Computed values

Within r2SCAN+rVV10, the band of the free N-H stretch of hydrogen-bonded NH2 bonded to Hf and Si (one mode per cell) at the reacting site after the step N-H* + HfBr4 → N-HfBr3* + HBr on β-Si3N4(0001) surface terminated with 6.0 NH2 and 6.0 NH per nm² (cell area 1.5 nm²) (remark: not checked against measurements; the product may have lower forms) is found to have an IR band intensity per simulation cell (electric field along the surface normal) of 11 km/mol.
Within r2SCAN+rVV10, the band of the torsion of OH bonded to Hf (one mode per cell) at the reacting site after the step Hf-O-H* + SiMe3(NMe2) → Hf-O-SiMe3* + HNMe2 (earlier: HfCl4 binds at O-H and loses Cl as HCl, then H2O replaces the grafted group's Cl with OH, releasing HCl (three times)) on alpha-cristobalite SiO2 (101) surface carrying 4.9 × 10¹⁴ single silanols/cm² (cell area 1.6 nm²) (remark: not checked against measurements; the product may have lower forms; less sure, as it couples to atoms that were held) is found to have an IR band intensity per simulation cell (electric field along the surface normal) of 23 km/mol.
The band of the bend of AsH bonded to As and two Ga (the lower in wavenumber of 2 such; 4 modes per cell) on GaAs(100)-(2×2), ending in As dimers with one H each (1.3 nm² cell) was studied in r2SCAN+rVV10 (remark: not checked against measurements), where its IR band intensity per simulation cell (electric field along the surface normal) equals 0.0 km/mol.
The band of the bend of CH bonded to two C and Cu (mixed with the bend of CH bonded to two C and Ru; the 6th highest in wavenumber of 8 such; one mode per cell) at the reacting site after the step RuCp2 → Ru(C5H5)* + C5H5* on clean Cu(111) (cell area 0.9 nm²) was studied in r2SCAN+rVV10 (remark: not checked against measurements; the product may have lower forms), where its IR band intensity per simulation cell (electric field along the surface normal) equals 0.0 km/mol.
Within DFT (PBEsol), the band of the Ge-S stretch of SH bonded to Ge (2 modes per cell) at the reacting site before the step S-H* + SiMe3(NMe2) → S-SiMe3* + HNMe2 on Ge(100)-(2×1) with coadsorbed SH and H (one pair per dimer, all SH along one edge of the dimer row) (cell area 1.3 nm²) (remark: not checked against measurements) is found to have an IR band intensity per simulation cell (electric field along the surface normal) of 9.5 km/mol.
The band of the Hf-Cl stretch of Cl bonded to Hf (one mode per cell) at the reacting site after the step O-H* + O-HfCl3* → (O)2HfCl2* + HCl (earlier: HfCl4 binds at O-H and loses Cl as HCl) on amorphous InGaZnO4 with a surface OH density of 6.9 nm⁻² (cell area 1.2 nm²) was studied in r2SCAN+rVV10 (remark: not checked against measurements; one small patch, and a learned potential made the glass; the product may have lower forms; less sure, as it couples to atoms that were held), where its IR band intensity per simulation cell (electric field along the surface normal) equals 3.5 km/mol.
The band of the symmetric N-C stretch of CH3 bonded to N (mixed with the rock of CH3 bonded to N; 3 modes per cell) at the reacting site after the step O-H* + Hf(NMe2)4 → O-Hf(NMe2)3* + HNMe2 on (10-10) face of AlN whose topmost Al atoms each carry one OH and whose topmost N atoms each carry one H (cell area 0.9 nm²) was studied in DFT (PBEsol) (remark: not checked against measurements; the product may have lower forms; rough, from few k-points), where its in-plane IR intensity per cell (x + y) equals 500 km/mol.
The band of the wag of NH2 bonded to Si (2 modes per cell) at the reacting site after the step N-H* + HfCl4 → N-HfCl3* + HCl on Si(100)-(2×1) with coadsorbed NH2 and H (one pair per dimer, all NH2 along one edge of the dimer row) (cell area 1.2 nm²) was studied in rev-vdW-DF2 (remark: not checked against measurements; the product may have lower forms), where its IR band intensity per simulation cell (electric field along the surface normal) equals 38 km/mol.
Within DFT (PBEsol), the band of the rock of CH3 bonded to Ru (2 modes per cell) at the reacting site after the step Pt(MeCp)Me3 → Pt(MeCp)Me2* + Me* on Ru(0001) with 0.25 ML of O in hcp hollows, (2×2) (cell area 1.0 nm²) (remark: not checked against measurements; the product may have lower forms) is found to have an IR band intensity per simulation cell (electric field along the surface normal) of 0.0 km/mol.
The band of the rock of CH3 bonded to In (the lower in wavenumber of 2 such; 2 modes per cell) at the reacting site after the step O-H* + InMe3 → O-InMe2* + CH4 on hydroxylated monoclinic HfO2(-111), with 2.3 terminal OH and 2.3 bridging OH per nm² (1.3 nm² cell) was studied in DFT (PBEsol) (remark: not checked against measurements; another conformer than in r2SCAN+rVV10; noisy force constants; the product may have lower forms), where its IR band intensity per simulation cell (electric field along the surface normal) equals 2.4 km/mol.
Within rev-vdW-DF2, the band of the bend of OH bonded to two Al and Ti (mixed with the bend of OH bonded to two Al; the 3rd highest in wavenumber of 4 such; one mode per cell) at the reacting site after the step O-SiMe3* + TiCl4 → O-TiCl3* + SiMe3Cl (earlier: SiMe3(NMe2) binds at O-H and loses NMe2 as HNMe2) on hydroxylated α-Al2O3(0001) (15.3 bridging OH/nm²) (cell area 1.4 nm²) (remark: not checked against measurements; the product may have lower forms) is found to have an IR band intensity per simulation cell (electric field along the surface normal) of 98 km/mol.
Within rev-vdW-DF2, the band of the antisymmetric deformation of CH3 bonded to Si (mixed with the umbrella of CH3 bonded to N; 6 modes per cell) at the reacting site after the step SiMe3(NMe2) → SiMe3* + NMe2* on clean β-Ga2O3(010) surface (cell area 1.4 nm²) (remark: not checked against measurements; the product may have lower forms) is found to have an IR band intensity per simulation cell (electric field along the surface normal) of 7.0 km/mol.
The band of the antisymmetric deformation of CH3 bonded to N (mixed with the umbrella of CH3 bonded to N; the higher in wavenumber of 2 such; 16 modes per cell) at the reacting site after the step Ti(NMe2)4 → Ti(NMe2)3* + NMe2* on bare Ir(111) (1.0 nm² cell) was studied in DFT (PBEsol) (remark: not checked against measurements; the product may have lower forms), where its IR band intensity per simulation cell (electric field along the surface normal) equals 14 km/mol.
The band of the antisymmetric C-H stretch of CH3 bonded to Al and Rh (2 modes per cell) at the reacting site after the step AlMe3 → AlMe2* + Me* on clean Rh(111) (cell area 1.0 nm²) was studied in rev-vdW-DF2 (remark: not checked against measurements; the product may have lower forms), where its IR band intensity per simulation cell (electric field along the surface normal) equals 2.6 km/mol.